TiMnO4 (P21/c), neutral Ti-on-Mn antisite, 36-atom cell by GW (G₀W₀@r2SCAN) => calculated largest spacing between adjacent energy levels near the Fermi level 2.095 eV, calculated electronic gap between occupied and empty levels 2.095 eV
AlGeLaO5 (C2/c, No. 15), neutral oxygen vacancy (next to 1 Ge), supercell size: 48 atoms by HSE06 hybrid DFT => calculated largest spacing between adjacent energy levels near the Fermi level 4.727 eV, calculated electronic gap between occupied and empty levels 4.727 eV